Calculated properties

* Ca1 Hf1 Ir2 Nb1 (I4̄m2, No. 119): DFT-r2SCAN density of states N(E) averaged over approximately EF ± 0.2 eV 0.535 states/eV per atom, Drude plasma energy ħω_p averaged over directions 3.408 eV, Drude ħω_p (ab-plane component) 3.303 eV, unscreened plasma frequency along c 3.610 eV, product of resistivity and electron mean free path, averaged over directions 19.04 10⁻¹⁶ Ω m², basal-plane ρλ 21.05 10⁻¹⁶ Ω m²
* Al2 In1 Re1 (I4/mmm, No. 139): SevenNet-0 (machine-learned potential) elastic tensor component C11 151.2 GPa, elastic tensor component C12 161.5 GPa, elastic tensor component C13 110.6 GPa, elastic tensor component C33 181.8 GPa, elastic tensor component C44 11.18 GPa